Sr2RuSnO6 (Fm-3m) by DFT-PBEsol → magnetic moment 0.2 μ_B/atom
Cs2NaCoF6 (Fm-3m) by DFT-HSE06 → magnetic moment 0.4 μ_B/atom
gamma-Ni, -2.25% [110] uniaxial strain by DFT-PBEsol → magnetic moment 0.7 μ_B/atom [experiment: unstrained Ni (Fm-3m): saturation moment per atom 0.6 μB (bulk value)]
Ba2FeTaO6 (P4/mmm), under +1.5% shear between [001] and [110] by DFT-PBE → magnetic moment 0.4 μ_B/atom